Calculated properties

## In2MnMgF6 (Fm-3m)
rev-vdW-DF2 results
magnetic moment per atom: 0.50 Bohr magnetons per atom

## TiTaAgAl (Pmmm)
GGA-PBEsol results
remark: doubtful: it relaxed to a cell whose proportions differ from the given one's by over 8%; without LO-TO splitting
ω_max(Γ): 309 1/cm

## Ti₅ZrO₆ (P6̄2m)
rSCAN results
remark: doubtful: it includes the strain energy of another functional's geometry
enthalpy of formation: -2.85 eV atom⁻¹

## CaSO₂ (Aea2)
GGA-PBEsol results
remark: doubtful: the cell and its end members may not have kept one structure
mixing enthalpy with respect to Aea2 CaO₃ and Aea2 CaS₃: -551.4 meV/atom